{"formula": "CoPtNi2", "sg": "P4/mmm", "xc": "v2-sregTM", "remark": "doubtful", "mean Fermi velocity [10⁵ m/s]": 3.008}
{"formula": "B20 CrGe", "sg": "P2_13", "case": "uniaxially strained by +0.75% along [111]", "xc": "rev-vdW-DF2", "net moment [μB/atom]": 0.36}
{"formula": "double perovskite Ca2LaNbO6", "case": "+1% [001] uniaxial strain, lateral dimensions fixed", "xc": "DFT-r2SCAN", "mean electron mass [m_e]": 1.17}
{"formula": "LaNbCo4", "sg": "F-43m", "xc": "DFT-r2SCAN", "volume [Å³/atom]": 13.9}
{"formula": "CuGa4MnSe8", "sg": "R3m", "case": "+4.5% equibiaxial strain in (0001)", "xc": "DFT-HSE06", "net moment [μB/atom]": 0.28}
{"formula": "SbSe", "sg": "P-3m1", "xc": "rev-vdW-DF2", "volume [Å³/atom]": 27.8}
{"formula": "Mo4Co2NiAg", "sg": "Pmm2", "xc": "r2SCAN+rVV10", "remark": "doubtful: it includes the strain energy of another functional's geometry", "energy of formation [eV/atom]": 0.30}
{"formula": "Pb6CdSTe6", "sg": "R3m", "xc": "DFT-r2SCAN", "mean electron mass [m_e]": 0.18}
{"formula": "In2Ga3As5", "sg": "Imm2", "xc": "LAK", "energy of formation [eV/atom]": -0.46}
{"formula": "Cr3In", "sg": "Pm-3n", "xc": "BEEF-vdW", "remark": "doubtful: the cell is unstable against strain in DFT", "longitudinal speed of sound in a polycrystal [km/s]": 5.580, "transverse speed of sound in a polycrystal [km/s]": 2.513, "elastic Debye temperature [K]": 351.5}
{"formula": "PbMgS2", "sg": "P3m1", "case": "constrained to the PbCdS2 lattice", "xc": "HSE06@PBE", "computed band gap [eV]": 1.94}
{"formula": "In5AlN4Sb2", "sg": "Pmm2", "xc": "DFT-HSE06", "computed band gap [eV]": 0.00}
{"formula": "Y6WS12", "sg": "R-3", "xc": "DFT-r2SCAN", "mean electron mass [m_e]": 0.90}
{"formula": "CaMg6Lu", "sg": "P-6m2", "xc": "DFT-r2SCAN", "energy of formation [eV/atom]": -0.03}
{"formula": "CuBi2S3F", "sg": "P2_1/m", "case": "uniaxially strained by +1% along [010]", "xc": "DFT-r2SCAN", "computed band gap [eV]": 0.17}
{"formula": "TiBr2Cl", "sg": "Ama2", "xc": "DFT-r2SCAN", "density of states within about 0.2 eV of the Fermi level [states/eV per atom]": 0.343, "largest spin moment on one atom [μB]": 0.004}
{"formula": "Zr5Sb4", "sg": "P6_3/mcm", "case": "-2% equibiaxial strain in (11-20)", "xc": "DFT-PBEsol", "remark": "doubtful", "energy relative to the unstrained cell [meV/atom]": 11.54}
{"formula": "Cu3Co5", "sg": "Pmm2", "case": "constrained to the Rh3Co5 lattice", "xc": "BEEF-vdW", "computed band gap [eV]": 0.00}
{"formula": "FePt3Cu2", "sg": "P4/mmm", "xc": "DFT-HSE06", "computed band gap [eV]": 0.00}
{"formula": "In3Sc2N5", "sg": "C2/m", "case": "uniaxially strained by +3% along [001]", "xc": "DFT-PBEsol", "computed band gap [eV]": 1.16}
{"formula": "Zr6RuTeSe", "sg": "P-6", "xc": "PET-OMat-S (machine-learned potential)", "volume [Å³/atom]": 20.9}
{"formula": "TaMoCo4", "sg": "P-3m1", "xc": "rSCAN", "computed band gap [eV]": 0.00}
{"formula": "TiVN2", "sg": "R-3m", "case": "+2.4% uniaxial strain along [11-20]", "xc": "WC", "computed band gap [eV]": 0.00}
{"formula": "Ca3LuNP2", "sg": "Immm", "xc": "DFT-r2SCAN", "volume [Å³/atom]": 21.7}